orthorhombic titanium silicide (TiSi2) (Cmcm), Li in solid solution, element-rich limits at μi = μi(pure element) or where a vacancy formation energy reaches zero, other compounds neglected by PBEsol on r²SCAN geometries (remark: the same calculation in r2SCAN missed its lab check) => equilibrium activation energy of diffusion by Si vacancies, from its most stable site (Ti-rich) 0.95 eV, equilibrium activation energy of diffusion by Si vacancies, from its most stable site (Si-rich) 2.07 eV
orthorhombic nickel silicide (NiSi) (Pnma), Bi in solid solution, element-rich limits at μi = μi(pure element) or where a vacancy formation energy reaches zero, other compounds neglected by PBEsol on r²SCAN geometries (remark: the same calculation in r2SCAN missed its lab check) => equilibrium activation energy of diffusion by Si vacancies, from its most stable site (Ni-rich) 1.79 eV, equilibrium activation energy of diffusion by Si vacancies, from its most stable site (Si-rich) 2.97 eV
orthorhombic zirconium silicide (ZrSi2) (Cmcm), Mg in solid solution, element-rich limits at μi = μi(pure element) or where a vacancy formation energy reaches zero, other compounds neglected by RPBE on r²SCAN geometries (remark: the same calculation in r2SCAN missed its lab check) => equilibrium activation energy of diffusion by Si vacancies, from its most stable site (Zr-rich) 1.16 eV, equilibrium activation energy of diffusion by Si vacancies, from its most stable site (Si-rich) 1.99 eV
cubic ruthenium silicide (RuSi) (Pm-3m), Co in solid solution, element-rich limits at μi = μi(pure element) or where a vacancy formation energy reaches zero, other compounds neglected by optB86b-vdW on r²SCAN geometries (remark: the same calculation in r2SCAN missed its lab check; a structure wasn't relaxed in its final electronic state; may not be converged with the cell's size; this route is in doubt) => equilibrium activation energy of diffusion by Si vacancies, from its most stable site (Ru-rich) 3.27 eV, equilibrium activation energy of diffusion by Si vacancies, from its most stable site (Si-rich) 5.07 eV
orthorhombic iridium silicide (IrSi) (Pnma), In in solid solution, element-rich limits at μi = μi(pure element) or where a vacancy formation energy reaches zero, other compounds neglected by RPBE on r²SCAN geometries (remark: the same calculation in r2SCAN missed its lab check; this route is in doubt) => equilibrium activation energy of diffusion by Si vacancies, from its most stable site (Ir-rich) 2.87 eV, equilibrium activation energy of diffusion by Si vacancies, from its most stable site (Si-rich) 5.67 eV
hexagonal niobium silicide (NbSi2) (P6222), Au in solid solution, element-rich limits at μi = μi(pure element) or where a vacancy formation energy reaches zero, other compounds neglected by r2SCAN (remark: this method missed its lab check) => equilibrium activation energy of diffusion by Si vacancies, from its most stable site (Nb-rich) 2.29 eV, equilibrium activation energy of diffusion by Si vacancies, from its most stable site (Si-rich) 3.09 eV
orthorhombic rhodium silicide (RhSi) (Pnma), Pt in solid solution, element-rich limits at μi = μi(pure element) or where a vacancy formation energy reaches zero, other compounds neglected by RPBE on r²SCAN geometries (remark: the same calculation in r2SCAN missed its lab check; this route is in doubt) => equilibrium activation energy of diffusion by Si vacancies, from its most stable site (Rh-rich) 2.44 eV, equilibrium activation energy of diffusion by Si vacancies, from its most stable site (Si-rich) 7.18 eV